Computed values

DFT (PBEsol) run on CoCuRh4O8 in F-43m, uniaxially strained by -1.5% along [001] finished: largest spin moment on one atom = 2.384 μB, energy relative to the unstrained cell = 0.789 meV/atom, uniaxial stress, positive in tension = -1.526 GPa
r2SCAN meta-GGA run on MnFeW2O8 in C2/m finished: largest spin moment on one atom = 4.530 μB
PBE+U run on Na2CaVF7 in Imma finished: largest spin moment on one atom = 1.890 μB
r2SCAN meta-GGA run on NaNiInF6 in P321 finished: largest spin moment on one atom = 1.780 μB
HSE06 hybrid DFT run on Sr2ZrRuO6 in P4/mmm (remark: not the ground state) finished: largest spin moment on one atom = 1.531 μB
RPBE run on CrAlF5 in Immm, lattice fixed to that of CrGaF5 finished: largest spin moment on one atom = 3.770 μB
DFT (PBE) run on MnFe2Si in Fm-3m (remark: not the ground state) finished: largest spin moment on one atom = 2.499 μB
PBE+U run on NaGd3F10 in Fm-3m finished: largest spin moment on one atom = 6.830 μB
PBE+U run on K4Pd3CoF12 in P-1 finished: largest spin moment on one atom = 2.690 μB
LDA+U run on CuH4NiO4 in P-1 finished: largest spin moment on one atom = 1.789 μB
PBE+U run on CaV2Al2O7 in C2/c finished: largest spin moment on one atom = 1.880 μB
PBE+U run on KNi2O3 in C2/m finished: largest spin moment on one atom = 1.750 μB
RPBE run on MnBiScTe4, two-dimensional crystal finished: largest spin moment on one atom = 4.150 μB
DFT-LDA run on Cu2FeSnS4 in Fmm2, uniaxially strained by +0.5% along [100] finished: largest spin moment on one atom = 3.163 μB
PBE+U run on Ag3V2SbO6 in C2/m finished: largest spin moment on one atom = 1.850 μB
optB88-vdW run on CoCO3 in R-3c finished: largest spin moment on one atom = 2.556 μB
DFT (PBE) run on Fe9Rh3B4 in Pm finished: largest spin moment on one atom = 2.500 μB
HSEsol run on CuGaO2 in P3m1 finished: largest spin moment on one atom = 0.130 μB
r2SCAN meta-GGA run on HgV2P4O14 in P-1, ε_biax = -3% in the (010) plane, all other strains zero finished: largest spin moment on one atom = 1.824 μB
r2SCAN meta-GGA run on BaCoP2O7 in P-1 finished: largest spin moment on one atom = 2.710 μB
PBE+U run on Tl2NiFeF7 in Imma finished: largest spin moment on one atom = 4.410 μB
DFT (PBE) run on TbIrSi2 in Immm finished: largest spin moment on one atom = 5.955 μB
LDA+U run on NaVPO5 in C2/c, ferromagnetically ordered finished: largest spin moment on one atom = 1.008 μB
DFT (PBE) run on BiVBr6, sheet, +3% uniaxial strain along a shortest lattice vector finished: largest spin moment on one atom = 1.926 μB, energy relative to the unstrained cell = 1.861 meV/atom, uniaxial stress, positive in tension = 0.393 N/m
DFT (PBE) run on VAlO3 in Pnma finished: largest spin moment on one atom = 2.213 μB
DFT (PBEsol) run on ordered Fe2Al0.5Ga0.5O4 in F-43m finished: largest spin moment on one atom = 3.822 μB
LDA (VWN) run on MnBr2 in C2/m finished: largest spin moment on one atom = 4.370 μB [expt.: MnBr2 (trigonal, P-3m1): ordered moment = 5 μB (for Mn, 1.35 K)]
r2SCAN meta-GGA run on La2Mn2SiO7 in P21212 finished: largest spin moment on one atom = 4.370 μB
DFT (PBEsol) run on Li2MnSnS4 in I-42m finished: largest spin moment on one atom = 4.051 μB
DFT-LDA run on beta-TiBr3 in P63/mcm finished: largest spin moment on one atom = 0.152 μB
rev-vdW-DF2 run on Sb2CoAlO6 in Pmm2 finished: largest spin moment on one atom = 2.779 μB
r2SCAN meta-GGA run on KEuPd5Cu5 in Cmm2 finished: largest spin moment on one atom = 6.712 μB